Formula & Symmetry & Case & Theory & Result \\
\hline
Ca$_{2}$CuO$_{2}$I & R-3m & - & DFT (PBEsol) & C$_{13}$ 32.78 GPa; C$_{33}$ 105.4 GPa; C$_{44}$ 19.33 GPa; ν$_{VRH}$ 0.312; longitudinal sound speed in the polycrystalline material 4.717 km/s; polycrystalline transverse sound velocity 2.466 km/s \\
aluminum vanadate & F-43m & under biaxial strain of +1% in the (001) plane & CHGNet 0.3.0 (machine-learned potential) & cell volume per atom 21.8 Å3/atom \\